Computed values

formula; method; equilibrium interfacial distance d0 [Å]
Au(111)/Sr-terminated SrHfO₃(010) interface; r²SCAN+rVV10; 2.76
Pd(111)/GaPO₄(01−12) interface; r²SCAN+rVV10; 2.01
In(101)/CeO₂(111) interface; r²SCAN+rVV10; 2.37
Ir(001)/corundum-type Al₂O₃(11−20) interface; r²SCAN+rVV10; 1.93
RuAl(110) on NaCl(110) (rock salt structure); r²SCAN+rVV10; 2.69
Ag(001)/TeO₂(100) interface; r²SCAN+rVV10; 2.25
Sn(100)/AlF₃(01−12) interface; r²SCAN+rVV10; 2.83
Ir(111)/CaMoO₄(001) interface; r²SCAN+rVV10; 2.12
Fe(110) on La-ended La2SiO5(010) (X1 oxyorthosilicate structure); r²SCAN+rVV10; 1.79
Ru(0001) on BaSO4(001) (baryte structure); r²SCAN+rVV10; 2.35
Pt(001)/Sr-terminated SrHfO₃(101) interface; r²SCAN+rVV10; 2.41
TiAl(101)/Hf-terminated SrHfO₃(010) interface; r²SCAN+rVV10; 1.92
V(110)/BaO-terminated BaZrO₃(001) interface; r²SCAN+rVV10; 2.42
Co(0001) on Sr-ended SrHfO3(101) (orthorhombic perovskite structure); r²SCAN+rVV10; 2.52
Ag(111)/LiTaO₃(10−10) interface; r²SCAN+rVV10; 2.08
TiN(001)/corundum-type Al₂O₃(0001) interface; r²SCAN+rVV10; 2.18
RuAl(110)/LaAlO₃(10−14) interface; r²SCAN+rVV10; 1.61
Ta(110)/corundum-type Al₂O₃(11−20) interface; r²SCAN+rVV10; 1.54
Ag(001) on Ga2O3(100) (β-gallia structure); r²SCAN+rVV10; 2.54
Bi(0001)/tetragonal zirconia-type ZrO₂(101) interface; r²SCAN+rVV10; 2.53
Ga(010) on Y2O3(110) (bixbyite structure); r²SCAN+rVV10; 1.96
Cu(111)/corundum-type In₂O₃(01−12) interface; r²SCAN+rVV10; 1.83
Pb(001)/rock salt-type TaN(110) interface; r²SCAN+rVV10; 2.41
Ni(111)/SnO₂(110) interface; r²SCAN+rVV10; 1.56
Pd(001)/LaGaO₃(010) interface; r²SCAN+rVV10; 1.72
Ni(111) on LaOBr(001) (matlockite structure); r²SCAN+rVV10; 2.38
Cu(111)/Li₂O(111) interface; r²SCAN+rVV10; 2.51
Pb(111)/quartz-type GeO₂(0001) interface; r²SCAN+rVV10; 3.28
W(110) on YF3(001) (β-YF3 structure); r²SCAN+rVV10; 2.07
Pt(111)/Sc₂O₃(110) interface; r²SCAN+rVV10; 2.06
Nb(110)/tetragonal zirconia-type ZrO₂(101) interface; r²SCAN+rVV10; 1.38
Rh(111)/NaTaO₃(120) interface; r²SCAN+rVV10; 1.48